| Compound | Space group | Functional | Result |
|---|---|---|---|
| HfMnRhRu | #216 | DFT (r2SCAN) | shortest Hf–Rh distance 2.72 Å; shortest Hf–Ru distance 2.72 Å; shortest Mn–Ru distance 2.72 Å |
| AlO8P2Sr | #164 | DFT (r2SCAN) | shortest P–O distance 1.53 Å; shortest Al–O distance 1.86 Å; shortest Sr–O distance 2.69 Å |
| RaCdF4 | Cmc21 | DFT (r2SCAN) | shortest Cd–F distance 2.18 Å; shortest Ra–F distance 2.67 Å |
| Mg7Ti | #225 | DFT (r2SCAN) | NN Mg–Mg separation 3.14 Å; shortest Mg–Ti distance 3.14 Å |